First-principles data

At the RPBE//rev-vdW-DF2 level, the elementary step Al(CH3CH(CH2)CH3)2* + TaBr5* → Al(CH3CH(CH2)CH3)2Br* + TaBr4* over Al3Ta(110) with Al termination (remark: this method puts whole depositions too far uphill) shows an energy change of the surface reaction, each species adsorbed on its own of -1.33 eV.

At the harmonic transition-state theory on r²SCAN+rVV10//rev-vdW-DF2 level, dissociation of adsorbed TiCl2 into adsorbed TiCl and an adsorbed Cl atom on Al-terminated γ-TiAl(110) (remark: the same calculation in rev-vdW-DF2 missed its lab check on barriers; the energy of spin polarization is rev-vdW-DF2's; the slab's lower magnetic state isn't used) shows a log10(kf/s⁻¹) at 200 °C of 1.7, a log10(kf/s⁻¹) at 300 °C of 3.6, a log10(kf/s⁻¹) at 400 °C of 4.9 and a log10 of the reverse reaction rate per site in s⁻¹ at unit coverages and 300 °C of 11.1.

According to ωB97M-V/SMD//B3LYP-D4, the SiON wet-etch step in which H3PO4 cleaves the Si-N bond of the model cluster Si(OSiH3)(NH2)2-NHSiH3 in water (3 further explicit waters, etchant at 1 mol/L, associative path) (remark: this method missed its lab check) has a Gibbs free energy of the third intermediate (adduct) relative to the separated reactants at 25 °C of -40.9 kJ/mol, a Gibbs free energy of the fourth transition state (H transfer) relative to the separated reactants at 25 °C of -8.3 kJ/mol, a ΔG for forming the fourth intermediate, an adduct, from the isolated reactants at 25 °C of -56.0 kJ/mol, a relative free energy ΔG of the Si–N bond-breaking transition state TS5 at 25 °C (separated reactants taken as zero) of -23.3 kJ/mol and a G(product complex) − G(separated reactants) at 25 °C of -31.9 kJ/mol.

According to r²SCAN+rVV10//rev-vdW-DF2, the reaction Si2H6* → SiH3SiH2* + H* on Si-terminated tetragonal MoSi2(112) precovered with 4.0 N(CH3)2 per nm² (1.24 nm² cell) (remark: not checked against measurements) has an energy change of the surface reaction, each species adsorbed on its own of -0.49 eV.

According to transition-state theory on r²SCAN+rVV10, the etch step (*O)2SiF(OH) + H2O(g) → (*O)SiF(OH)2 + *OH (H2O breaking the Si-O back bond) on SiO2(0001) (α-quartz) with a surface hydroxyl density of 9.7 nm⁻² in the form of geminal silanols (1.44 nm² cell) (remark: this method missed its lab check on barriers; a higher saddle may lie on the way) has a log10 of the rate per empty site in s⁻¹ for gas-phase reactant at 1 Torr crossing the barrier at 25 °C of -14.5, a log10 of the rate per empty site in s⁻¹ for gas-phase reactant at 1 Torr crossing the barrier at 250 °C of -7.5, a log10 of the rate per empty site in s⁻¹ for gas-phase reactant at 1 Torr crossing the barrier at 600 °C of -3.6, a log10 of the rate constant (s⁻¹) from the adsorbed state at 25 °C of -12.8, a log10 of the rate constant (s⁻¹) from the adsorbed state at 250 °C of -2.2 and a log10 of the rate constant (s⁻¹) from the adsorbed state at 600 °C of 3.3.

According to B2GP-PLYP-D3(BJ)//ωB97X-D3(BJ), the gas-phase ion-pair formation e⁻ + GeHMe2 → GeHMe⁺ + CH3⁻ + e⁻ (remark: not checked against measurements) has a thermodynamic energy threshold E_thr at 0 K of 10.48 eV.

According to rev-vdW-DF2, Al in place of one Ni atom 0.2 Å below the Al/Ni-terminated NiAl(110) surface has an Al height above the topmost atoms of the clean surface of 0.44 Å, an off-site displacement of Al of 0.63 Å, an interatomic distance between Al and the closest other Al of 2.64 Å, a r(Al–nearest Ni) of 2.75 Å, an Al Bader charge of 0.08 e and a largest shift in a host atom's position of 0.20 Å.

According to DD-r²SCAN, the (Mg(Al)–Si(Al)) defect complex in 2H-aluminium nitride (in its lowest form at each charge) (remark: not checked against measurements) has a lowest eigenvalue of the elastic dipole tensor in charge state 0 (positive for lattice expansion) of 0.5 eV, an intermediate eigenvalue of the elastic dipole tensor in charge state 0 (positive for lattice expansion) of 1.1 eV and a largest principal value of the elastic dipole tensor in charge state 0 (positive for lattice expansion) of 2.6 eV.

According to LAK on r²SCAN geometries, an O atom (bonded to 2 In and 1 Zn; 3.30 Å from the defect) at an O vacancy (charge +2; the missing O was bonded to 1 In and 2 Zn; nearest metals Zn at 1.9 Å, Zn at 2.3 Å, In at 2.4 Å, Zn at 3.3 Å and In at 3.3 Å) in amorphous InGaZnO4 (cooled at 270 K/ps) (remark: such values missed their lab check; a learned potential made the glass) has a nuclear quadrupole coupling constant C_Q of ¹⁷O of 4.90 MHz.

According to transition-state theory on optB88-vdW//r²SCAN+rVV10, tetrakis(dimethylamido)hafnium adsorbed on a full inhibitor layer of (diethylamino)trimethylsilane (bound by SiMe3(NEt2) + H* → SiC3H9* + C4H11N; 2.5 per nm²), less one molecule per cell, on a-HfO2 with a surface OH coverage of 6.7 per nm² (1.19 nm² cell) (remark: not checked against measurements; one patch of a glass that a learned potential made; with estimated vibrations) has a kB T² d ln k_des/dT for molecular desorption at 250 °C of 1.22 eV, a log10 of the first-order rate constant for molecular desorption in s⁻¹ at 150 °C of 4.6, a log10 of the first-order rate constant for molecular desorption in s⁻¹ at 250 °C of 7.4 and a log10 of the first-order rate constant for molecular desorption in s⁻¹ at 350 °C of 9.2.

At the r²SCAN ΔSCF level, Ge on Si's site next to a vacancy of Si in β-Si3N4 (P63/m) (charge -2, on the N site with 3 Si at 1.73 Å, atom: Ge with 4 N at 1.80 to 1.88 Å, part of the defect) (remark: such values missed their lab check) shows a Ge 2p core-level binding energy shift relative to substitutional Ge on the Si site in charge state 0 of -0.82 eV, a Ge 2p initial-state CLS vs. Ge_Si (q = 0) of -0.73 eV and a core-hole screening contribution to the Ge 2p binding-energy shift with respect to substitutional Ge_Si with charge 0 of -0.09 eV.

At the r²SCAN+rVV10 level, Nb substituting for Se in free-standing monolayer 2H-WSe2 (remark: not checked against measurements) shows a formation energy when neutral (from bcc Nb and solid Se) of 4.31 eV.

According to ωB97M-V//ωB97X-D3(BJ), the gas-phase reaction TaF2(NH2)⁻ → TaF(NH2) + F⁻ (remark: not checked against measurements; a ground state's spin is unsure) has a fragmentation energy at 0 K of 3.71 eV.

At the optB86b-vdW on r²SCAN geometries level, the Cu(N) defect in ditungsten nitride (I4_1/amd, no. 141) (remark: not checked against measurements; the host's order may not be its lowest) shows a dissolution energy of Cu with bulk Cu and N2 as reference states of 4.80 eV.

At the hybrid DFT (HSE06) level, O on N's site in a stack of monoclinic ZrO2(010) between TiN(001) electrodes with 5.5 more O per nm² (4.3 Å inside the electrode from interface 1, at a site bonded to 6 Ti, 9.2×10¹³ per cm²) (remark: one site in one model; not checked against measurements) shows a formation energy at the metal gate Fermi level, chemical potentials from O2 and N2 molecules of -1.49 eV.

According to ωB97X-D3(BJ), gaseous Rh(acac)2 (name: bis(acetylacetonato)rhodium) has a zero-point energy of 6.218 eV.